DFT results

compound  space group  system  functional  volume [Å³ per atom]
SiGe4C  P3m1  at 4.5 GPa  DFT (LDA)  17.1
MgLaCu₂  #225  -  DFT (r2SCAN)  20.3